Computed values

r²SCAN+rVV10 gives As₂BaSi in I4̄2d (at 600 K) a phonon frequency below which 50% of the heat is carried of 45 cm⁻¹ and a phonon frequency below which 90% of the heat is carried of 145 cm⁻¹.

r²SCAN gives HLi₄N in I4₁/a (at 300 K) a phonon frequency below which 50% of the heat is carried of 105 cm⁻¹ and a phonon frequency below which 90% of the heat is carried of 282 cm⁻¹.

r²SCAN+rVV10 gives AgBiCa in P6₃mc (at 300 K) a phonon frequency below which 50% of the heat is carried of 35 cm⁻¹ and a phonon frequency below which 90% of the heat is carried of 135 cm⁻¹.

r²SCAN gives CuO₁₂Ru₂Sr₆ in C2/m (at 300 K) a phonon frequency below which 50% of the heat is carried of 55 cm⁻¹ and a phonon frequency below which 90% of the heat is carried of 239 cm⁻¹.